Simulation summary

tetragonal Sr3TeO6 (space group I41/a, tetragonal), temperature: 300; r2SCAN; c-axis κ_lat at 300 K from first-principles Boltzmann transport (r²SCAN) 0.66 W/mK
Cs2CdGeSe4 (space group C2/c), temperature: 300; r2SCAN+rVV10; c-axis κ_lat at 300 K from first-principles Boltzmann transport (r²SCAN) 0.24 W/mK
rhombohedral Ag3Cd3Ga11Te20 (space group R3, rhombohedral), temperature: 300; r2SCAN+rVV10; c-axis κ_lat at 300 K from first-principles Boltzmann transport (r²SCAN) 0.24 W/mK
orthorhombic Ge3SiO8 (space group Pmmm, orthorhombic), temperature: 300; r2SCAN; c-axis κ_lat at 300 K from first-principles Boltzmann transport (r²SCAN) 52.62 W/mK